formula  system  functional  remark  free energy rise between the two structures that determine the ωB97M-V barrier (25 °C) [kJ/mol]
oxidation by H2O2(aq) combined with F⁻ of the silicon-germanium bond in the SiH2(GeH3)-GeH3 cluster used to model SiGe  3 further explicit waters, etchant at 1 mol/L, its parts already together, multistep oxidation  B3LYP-D4/C-PCM  this method missed its lab check; ωB97M-V's barriers for Ge and SiGe are far above those from measured etch rates  102.9
aqueous cleavage of the Si-O bond of Si(CH(CH3)2)(OH)2-OSiH3 (a cluster model of a low-k film or a silane's monolayer) by acid hydrolysis with H3O⁺  3 further explicit waters, etchant at 1 mol/L, associative path  B3LYP-D4/C-PCM  this method missed its lab check; probably too high, as the hydronium must stay beside the bond  106.5
aqueous etch step in which H2O, aided by ethylenediamine (en), breaks the Si-Ge bond of the SiGe model cluster SiH2(GeH3)-GeH3  3 further explicit waters, etchant at 1 mol/L, associative path  B3LYP-D4/C-PCM  this method missed its lab check; ωB97M-V's barriers for Ge and SiGe are far above those from measured etch rates  74.4
the aqueous cleavage of the Si-Ge bond of SiH2(OH)-GeH3 (a cluster model of SiGe) by F⁻  3 further explicit waters, etchant at 1 mol/L, associative path  B3LYP-D4/C-PCM  this method missed its lab check; rough, as its top isn't a saddle; ωB97M-V's barriers for Ge and SiGe are far above those from measured etch rates  51.7
the aqueous cleavage of the Si-N bond of SiCl(OH)2-NHSiH3 (a cluster model of nitride with leftover Cl) by OH⁻  3 further explicit waters, etchant at 1 mol/L, associative path  B3LYP-D4/C-PCM  this method missed its lab check; a lower path may exist; ωB97M-V's Si-N barriers are far below those from measured etch rates  66.4
aqueous-phase silicon–carbon bond oxidation of Si(OH)3-CH3 (a model cluster for a low-dielectric-constant organosilicate) with H2SO5 as the oxidant  3 further explicit waters, etchant at 1 mol/L, its parts already together, multistep oxidation  B3LYP-D4/C-PCM  this method missed its lab check  133.4
wet-chemical Si-H bond oxidation by aqueous H2O2 in a Si(GeH3)(SiH3)2-H cluster representing SiGe  3 further explicit waters, etchant at 1 mol/L, one-step oxidation  B3LYP-D4/C-PCM  this method missed its lab check; B3LYP-D4 and ωB97M-V disagree, so the saddle may be misplaced  134.5
the aqueous cleavage of the Si-Si bond of Si(OSiH3)(SiH3)(OH)-SiH3 (a cluster model of silicon with oxygen) by HF2⁻  3 further explicit waters, etchant at 1 mol/L, associative path  B3LYP-D4/C-PCM  this method missed its lab check  75.3